According to PBEsol on HSE06 geometries, the mean line of the regular Al atoms inside the amorphous Al2O3 in a stack of Al2O3/GaN(0001) (remark: one small model of the interface; the glass has partly ordered; the frozen core made Al's shifts 12% off in test molecules) has a 1σ site-to-site variation in initial-state ΔBE(Al 2p) of 0.35 eV.